F-43m InSb(110) on P43212 Y2Ge2O7(101), fit 2; r2SCAN+rVV10; separation work 0.738 J/m2; shortest film–substrate distance 2.16 Å; interface dipole (ID) 0.481 eV
Ga₀.₂₅Al₀.₇₅P/GaP heterojunction on a (001) GaP substrate; HSE06 with spin–orbit coupling; conduction band offset ΔEc (positive if lower in the first layer) 0.454 eV; valence band offset ΔEv (positive if lower in the second layer) -0.442 eV; theoretical band gap Eg of the first layer 2.21 eV; theoretical band gap Eg of the second layer 2.22 eV